Simulation summary

Within PET-MAD-S 1.6 (machine-learned potential), a (010)-oriented SnGe2Te3 surface (space group Cm, #8) (8.5 Å thick) is found to have a surface energy γ of 0.24 J/m². Rb2AgBiBr6 (space group P4/mmm, #123) was studied in PET-OMAD-S (machine-learned potential), where its formation enthalpy equals -1.15 eV per atom. ordered BiBr1.5I1.5 (space group Cm, #8) was studied in MACE-MPA-0+D3(BJ) (machine-learned potential), where its modulus of rigidity (Hill average) equals 4.49 GPa, its E_VRH equals 11.25 GPa and its Poisson's ratio (Voigt–Reuss–Hill average) equals 0.252. marcasite-type FeP2 was studied in PET-OMat-S (machine-learned potential), where its average volume per atom equals 12.7 Å^3/atom.